rVV10 gives AsOF (Pna21) (+1% uniaxial strain along [001]) (remark: doubtful: it relaxed to a cell whose proportions differ from the given one's by over 8%) a computed E$_g$ of 3.78 eV. mTASK predicts that ScAl2N3 (I-4m2) (at 10 GPa) has a computed E$_g$ of 3.72 eV.